Crystal  Symmetry  Case  Functional  Result
La5Pd2Al3  Cmcm  -  DFT (r2SCAN)  plasma energy in r2SCAN 1.77 eV; resistivity at 300 K of a square wire 8 nm wide in r2SCAN 234.5 μΩ cm; phonon-limited resistivity at 77 K by Ziman's formula in r2SCAN 52.73 μΩ cm; Drude lifetime of the electrons at 300 K 6.2 fs; rise of the phonon-limited resistivity with temperature at 300 K in r2SCAN 0.346 % per K; ratio of the highest to the lowest resistivity by direction in r2SCAN 1.51
niobium(III) oxide (Nb2O3)  C2/c, No. 15  -  DFT (r2SCAN)  plasma energy in r2SCAN 1.95 eV; resistivity at 300 K of a square wire 8 nm wide in r2SCAN 82.3 μΩ cm; phonon-limited resistivity at 77 K by Ziman's formula in r2SCAN 4.99 μΩ cm; Drude lifetime of the electrons at 300 K in r2SCAN 19.0 fs; rise of the phonon-limited resistivity with temperature at 300 K in r2SCAN 0.455 % per K; ratio of the highest to the lowest resistivity by direction 4.48
Y3Cu4Si4  Immm, No. 71  -  DFT (r2SCAN)  plasma energy in r2SCAN 3.15 eV; resistivity at 300 K of a square wire 8 nm wide in r2SCAN 31.5 μΩ cm; phonon-limited resistivity at 77 K by Ziman's formula in r2SCAN 2.69 μΩ cm; Drude lifetime of the electrons at 300 K in r2SCAN 24.8 fs; rise of the phonon-limited resistivity with temperature at 300 K in r2SCAN 0.379 % per K; ratio of the highest to the lowest resistivity by direction 2.55
Ti6SiN4  Cmcm, No. 63  -  DFT (r2SCAN)  plasma energy in r2SCAN 3.15 eV; resistivity at 300 K of a square wire 8 nm wide in r2SCAN 56.8 μΩ cm; phonon-limited resistivity at 77 K by Ziman's formula in r2SCAN 4.83 μΩ cm; Drude lifetime of the electrons at 300 K in r2SCAN 8.0 fs; rise of the phonon-limited resistivity with temperature at 300 K in r2SCAN 0.436 % per K; ratio of the highest to the lowest resistivity by direction in r2SCAN 1.79
Th5Rh2  C2/c, No. 15  -  DFT (r2SCAN)  plasma energy in r2SCAN 2.77 eV; resistivity at 300 K of a square wire 8 nm wide in r2SCAN 128.9 μΩ cm; phonon-limited resistivity at 77 K by Ziman's formula in r2SCAN 30.05 μΩ cm; Drude lifetime of the electrons at 300 K in r2SCAN 4.8 fs; rise of the phonon-limited resistivity with temperature at 300 K in r2SCAN 0.340 % per K; ratio of the highest to the lowest resistivity by direction in r2SCAN 1.39
NiAs-type CuSn  P63/mmc  -  DFT (r2SCAN)  plasma energy in r2SCAN 8.26 eV; resistivity at 300 K of a square wire 8 nm wide in r2SCAN 17.1 μΩ cm; phonon-limited resistivity at 77 K by Ziman's formula in r2SCAN 1.16 μΩ cm; Drude lifetime of the electrons at 300 K in r2SCAN 12.1 fs; rise of the phonon-limited resistivity with temperature at 300 K in r2SCAN 0.348 % per K; ratio of the highest to the lowest resistivity by direction in r2SCAN 1.33
V8GaC4  C2/m, No. 12  -  DFT (r2SCAN)  plasma energy in r2SCAN 2.39 eV; resistivity at 300 K of a square wire 8 nm wide in r2SCAN 76.9 μΩ cm; phonon-limited resistivity at 77 K by Ziman's formula in r2SCAN 8.98 μΩ cm; Drude lifetime of the electrons at 300 K in r2SCAN 8.5 fs; rise of the phonon-limited resistivity with temperature at 300 K in r2SCAN 0.416 % per K; ratio of the highest to the lowest resistivity by direction 2.37
ZrPd2  I4/mmm, No. 139  -  DFT (r2SCAN)  plasma energy in r2SCAN 4.51 eV; resistivity at 300 K of a square wire 8 nm wide in r2SCAN 26.8 μΩ cm; phonon-limited resistivity at 77 K by Ziman's formula in r2SCAN 2.96 μΩ cm; Drude lifetime of the electrons at 300 K in r2SCAN 15.2 fs; rise of the phonon-limited resistivity with temperature at 300 K 0.351 % per K; ratio of the highest to the lowest resistivity by direction in r2SCAN 1.88
TiTc2Bi  Fm-3m, No. 225  spin-orbit: if heavy  the bands' velocities (r²SCAN, with PBEsol's spin-orbit correction)  plasma energy in r2SCAN 3.99 eV
Ba3Ge2N2  P21/m  -  DFT (r2SCAN)  plasma energy in r2SCAN 1.97 eV; resistivity at 300 K of a square wire 8 nm wide in r2SCAN 30.2 μΩ cm; phonon-limited resistivity at 77 K by Ziman's formula in r2SCAN 10.09 μΩ cm; Drude lifetime of the electrons at 300 K in r2SCAN 19.5 fs; rise of the phonon-limited resistivity with temperature at 300 K in r2SCAN 0.386 % per K; ratio of the highest to the lowest resistivity by direction 66.91
LaIr2Ge2  P4/nmm, No. 129  -  DFT (r2SCAN)  plasma energy in r2SCAN 3.84 eV; resistivity at 300 K of a square wire 8 nm wide in r2SCAN 48.2 μΩ cm; phonon-limited resistivity at 77 K by Ziman's formula in r2SCAN 9.69 μΩ cm; Drude lifetime of the electrons at 300 K in r2SCAN 6.7 fs; rise of the phonon-limited resistivity with temperature at 300 K in r2SCAN 0.349 % per K; ratio of the highest to the lowest resistivity by direction in r2SCAN 4.48
Zr4GaC2  Cmcm, No. 63  -  DFT (r2SCAN)  plasma energy in r2SCAN 3.40 eV; resistivity at 300 K of a square wire 8 nm wide in r2SCAN 33.2 μΩ cm; phonon-limited resistivity at 77 K by Ziman's formula in r2SCAN 4.31 μΩ cm; Drude lifetime of the electrons at 300 K in r2SCAN 11.2 fs; rise of the phonon-limited resistivity with temperature at 300 K in r2SCAN 0.410 % per K; ratio of the highest to the lowest resistivity by direction in r2SCAN 2.73
LaIrSi3  I4mm, No. 107  -  the bands' velocities (r²SCAN, with PBEsol's spin-orbit correction)  plasma energy in r2SCAN 3.88 eV
ZrNbB3  Cmcm  -  DFT (r2SCAN)  plasma energy in r2SCAN 4.12 eV; resistivity at 300 K of a square wire 8 nm wide in r2SCAN 28.5 μΩ cm; phonon-limited resistivity at 77 K by Ziman's formula in r2SCAN 0.59 μΩ cm; Drude lifetime of the electrons at 300 K in r2SCAN 29.2 fs; rise of the phonon-limited resistivity with temperature at 300 K in r2SCAN 0.485 % per K; ratio of the highest to the lowest resistivity by direction in r2SCAN 1.37
monoclinic Nb6C5  C2/m, No. 12  -  DFT (r2SCAN)  plasma energy in r2SCAN 3.73 eV; resistivity at 300 K of a square wire 8 nm wide in r2SCAN 44.2 μΩ cm; phonon-limited resistivity at 77 K by Ziman's formula in r2SCAN 2.87 μΩ cm; Drude lifetime of the electrons at 300 K in r2SCAN 10.2 fs; rise of the phonon-limited resistivity with temperature at 300 K in r2SCAN 0.455 % per K; ratio of the highest to the lowest resistivity by direction in r2SCAN 1.52
ordered Hf0.5Zr0.5N  R-3m, No. 166  -  DFT (r2SCAN)  plasma energy in r2SCAN 7.88 eV; resistivity at 300 K of a square wire 8 nm wide in r2SCAN 26.7 μΩ cm; phonon-limited resistivity at 77 K by Ziman's formula in r2SCAN 2.25 μΩ cm; Drude lifetime of the electrons at 300 K in r2SCAN 4.2 fs; rise of the phonon-limited resistivity with temperature at 300 K in r2SCAN 0.409 % per K; ratio of the highest to the lowest resistivity by direction in r2SCAN 1.22
HfZr  P-6m2  spin-orbit: if heavy  the bands' velocities (r²SCAN, with PBEsol's spin-orbit correction)  plasma energy in r2SCAN 3.40 eV
HfNi2Al5  I4/mmm, No. 139  -  the bands' velocities (r²SCAN, with PBEsol's spin-orbit correction)  plasma energy in r2SCAN 4.27 eV
Zr4CuO2  Cmcm, No. 63  -  DFT (r2SCAN)  plasma energy in r2SCAN 3.34 eV; resistivity at 300 K of a square wire 8 nm wide in r2SCAN 50.2 μΩ cm; phonon-limited resistivity at 77 K by Ziman's formula in r2SCAN 7.57 μΩ cm; Drude lifetime of the electrons at 300 K in r2SCAN 8.0 fs; rise of the phonon-limited resistivity with temperature at 300 K in r2SCAN 0.379 % per K; ratio of the highest to the lowest resistivity by direction in r2SCAN 1.98
Pd5Al6  Immm, No. 71  -  DFT (r2SCAN)  plasma energy in r2SCAN 5.57 eV; resistivity at 300 K of a square wire 8 nm wide in r2SCAN 25.6 μΩ cm; phonon-limited resistivity at 77 K by Ziman's formula in r2SCAN 2.16 μΩ cm; Drude lifetime of the electrons at 300 K in r2SCAN 11.6 fs; rise of the phonon-limited resistivity with temperature at 300 K 0.367 % per K; ratio of the highest to the lowest resistivity by direction in r2SCAN 1.44
NdCoSi3  I4mm  -  DFT (r2SCAN)  plasma energy in r2SCAN 3.97 eV; resistivity at 300 K of a square wire 8 nm wide in r2SCAN 39.6 μΩ cm; phonon-limited resistivity at 77 K by Ziman's formula in r2SCAN 2.65 μΩ cm; Drude lifetime of the electrons at 300 K in r2SCAN 12.1 fs; rise of the phonon-limited resistivity with temperature at 300 K 0.399 % per K; ratio of the highest to the lowest resistivity by direction in r2SCAN 1.50
Na3Pt4Ge4  I-43m, No. 217  -  DFT (r2SCAN)  plasma energy in r2SCAN 3.69 eV; resistivity at 300 K of a square wire 8 nm wide in r2SCAN 55.7 μΩ cm; phonon-limited resistivity at 77 K by Ziman's formula in r2SCAN 5.17 μΩ cm; Drude lifetime of the electrons at 300 K in r2SCAN 13.1 fs; rise of the phonon-limited resistivity with temperature at 300 K in r2SCAN 0.353 % per K; ratio of the highest to the lowest resistivity by direction in r2SCAN 1.00
scandium monotelluride (ScTe)  P63/mmc, No. 194  -  the bands' velocities (r²SCAN, with PBEsol's spin-orbit correction)  plasma energy in r2SCAN 2.22 eV
Li2NiGa  F-43m  -  DFT (r2SCAN)  plasma energy in r2SCAN 6.93 eV; resistivity at 300 K of a square wire 8 nm wide in r2SCAN 19.3 μΩ cm; phonon-limited resistivity at 77 K by Ziman's formula in r2SCAN 1.19 μΩ cm; Drude lifetime of the electrons at 300 K in r2SCAN 12.4 fs; rise of the phonon-limited resistivity with temperature at 300 K in r2SCAN 0.380 % per K; ratio of the highest to the lowest resistivity by direction 1.00
Hf4GaC2  Cmcm  -  DFT (r2SCAN)  plasma energy in r2SCAN 3.70 eV; resistivity at 300 K of a square wire 8 nm wide in r2SCAN 29.1 μΩ cm; phonon-limited resistivity at 77 K by Ziman's formula in r2SCAN 4.67 μΩ cm; Drude lifetime of the electrons at 300 K in r2SCAN 10.7 fs; rise of the phonon-limited resistivity with temperature at 300 K in r2SCAN 0.404 % per K; ratio of the highest to the lowest resistivity by direction in r2SCAN 2.83
Ca5Ni2Sb  I4/mcm, No. 140  -  the bands' velocities (r²SCAN, with PBEsol's spin-orbit correction)  plasma energy in r2SCAN 2.12 eV
CaRhSn2  Cmcm, No. 63  -  the bands' velocities (r²SCAN, with PBEsol's spin-orbit correction)  plasma energy in r2SCAN 4.10 eV
HfNbC2  R-3m, No. 166  -  DFT (r2SCAN)  plasma energy in r2SCAN 5.86 eV; resistivity at 300 K of a square wire 8 nm wide in r2SCAN 34.6 μΩ cm; phonon-limited resistivity at 77 K by Ziman's formula in r2SCAN 2.21 μΩ cm; Drude lifetime of the electrons at 300 K in r2SCAN 6.6 fs; rise of the phonon-limited resistivity with temperature at 300 K in r2SCAN 0.444 % per K; ratio of the highest to the lowest resistivity by direction in r2SCAN 1.14
ThSbSe  P4/nmm, No. 129  -  DFT (r2SCAN)  plasma energy in r2SCAN 4.47 eV; resistivity at 300 K of a square wire 8 nm wide in r2SCAN 31.8 μΩ cm; phonon-limited resistivity at 77 K by Ziman's formula in r2SCAN 3.96 μΩ cm; Drude lifetime of the electrons at 300 K in r2SCAN 12.2 fs; rise of the phonon-limited resistivity with temperature at 300 K in r2SCAN 0.347 % per K; ratio of the highest to the lowest resistivity by direction 19.91
Ca2Er3Te6  C2/m, No. 12  -  DFT (r2SCAN)  plasma energy in r2SCAN 2.68 eV; resistivity at 300 K of a square wire 8 nm wide in r2SCAN 79.2 μΩ cm; phonon-limited resistivity at 77 K by Ziman's formula in r2SCAN 6.95 μΩ cm; Drude lifetime of the electrons at 300 K in r2SCAN 19.4 fs; rise of the phonon-limited resistivity with temperature at 300 K in r2SCAN 0.348 % per K; ratio of the highest to the lowest resistivity by direction in r2SCAN 1.24
Ti4ZnN2  Cmcm, No. 63  -  DFT (r2SCAN)  plasma energy in r2SCAN 3.05 eV; resistivity at 300 K of a square wire 8 nm wide in r2SCAN 28.1 μΩ cm; phonon-limited resistivity at 77 K by Ziman's formula in r2SCAN 2.44 μΩ cm; Drude lifetime of the electrons at 300 K in r2SCAN 17.6 fs; rise of the phonon-limited resistivity with temperature at 300 K in r2SCAN 0.425 % per K; ratio of the highest to the lowest resistivity by direction in r2SCAN 3.35
ordered Hf0.5Ti0.5C  R-3m, No. 166  -  the bands' velocities (r²SCAN, with PBEsol's spin-orbit correction)  plasma energy in r2SCAN 3.62 eV